Computed values

Within r2SCAN meta-GGA, tetragonal Ti$_{2}$HfSn$_{3}$O$_{9}$ (space group P4mm, #99) is found to have a hole mass (harmonic mean over directions) of 0.573 m_e.
Within rev-vdW-DF2, rhombohedral MgPbS$_{2}$ (space group R3m, #160) (6 GPa) (remark: doubtful) is found to have a hole mass (harmonic mean over directions) of 0.688 m_e.
monoclinic AlB$_{3}$N$_{4}$ (space group C2/m, #12) (under biaxial strain of -1% in the (001) plane) was studied in rVV10 (remark: doubtful: the cell may not be fully relaxed), where its hole mass (harmonic mean over directions) equals 1.582 m_e and its energy relative to the unstrained cell equals 3.371 meV/atom.
MgZnSSe (space group P3m1) (at 6 GPa) was studied in GLLB-SC, where its hole mass (harmonic mean over directions) equals 0.452 m_e.
Within DFT-LDA, Ge7Si3 (space group R3m) is found to have a hole mass (harmonic mean over directions) of 0.116 m_e.
Within PBE+D3(BJ), rocksalt RbBr (space group Fm$\bar{3}$m, #225) ((001) biaxial strain, ε$_{∥}$ = +2%, ε$_{⊥}$ = 0) is found to have a hole mass (harmonic mean over directions) of 1.486 m_e, an energy relative to the unstrained cell of 3.811 meV/atom and a mean in-plane stress, positive in tension of 0.695 GPa.
tetragonal ordered Zr$_{0.25}$Ti$_{0.75}$O$_{2}$ (space group P$\bar{4}$m2, #115) (under biaxial strain of -1.2% in the (110) plane) was studied in r2SCAN meta-GGA (remark: doubtful), where its hole mass (harmonic mean over directions) equals 3.012 m_e.
Within DFT-LDA, orthorhombic ZnHgPI (space group Pmm2, #25) is found to have a hole mass (harmonic mean over directions) of 0.341 m_e.
ScAlN2 (space group P4/mmm) was studied in vdW-DF-C09, where its hole mass (harmonic mean over directions) equals 0.304 m_e.
Within DFT (PBEsol), KBe2BO3F2 (space group R32) (at 5 GPa) is found to have a hole mass (harmonic mean over directions) of 2.930 m_e.
triclinic SiO$_{2}$ (space group P1, #1) (under biaxial strain of +0.5% in the (001) plane) was studied in DFT-LDA (remark: doubtful), where its hole mass (harmonic mean over directions) equals 4.613 m_e.
monoclinic ordered Mg$_{0.6}$Zn$_{0.4}$O (space group C2/m, #12) (+1.5% uniaxial strain parallel to [001]) was studied in DFT (PBEsol) (remark: doubtful), where its hole mass (harmonic mean over directions) equals 0.979 m_e.